With r²SCAN on HSE06 geometries, we obtain for a Be dopant on an In site in cubic In2O3 (charge +1, spin 1, on the In site with 6 O at a mean 2.19 Å, about C1 symmetry, nucleus: In with 6 O at 2.11 to 2.20 Å, 2.17 Å from the atom with the most spin) (remark: a lower, rearranged state exists) a NQCC of ¹¹⁵In of -139 MHz and a local spin population from Voronoi analysis of -0.009 electrons.